r²SCAN+rVV10 predicts that GaN(10-10) with one F atop each top-layer Ga and one H atop each top-layer N, after 4.1 HF/nm² uptake (simulation cell with a 0.99 nm² cross-section parallel to the surface) (remark: a rebuilt layer, which a real surface needn't reach) has a modification-induced vacuum level shift, measured against the potential deep inside the slab of 0.14 eV. HSE06//r²SCAN+rVV10 gives Ge(100)-(2×1)-H with H–Ge–Ge–H dimers, after uptake of 6.3 O per nm² (simulation cell with a 1.28 nm² cross-section parallel to the surface) (remark: a rebuilt layer, which a real surface needn't reach; r2SCAN+rVV10 missed its lab check on level shifts) a modification-induced vacuum level shift, measured against the potential deep inside the slab of 0.80 eV. RPBE//r²SCAN+rVV10 predicts that β-Si3N4(0001) (6.0 OH/nm², 6.0 NH/nm²) after Br substitution of 6.0 OH/nm² (simulation cell with a 1.50 nm² cross-section parallel to the surface) (remark: the starting surface has a lower form) has a modification-induced vacuum level shift, measured against the potential deep inside the slab of -0.13 eV.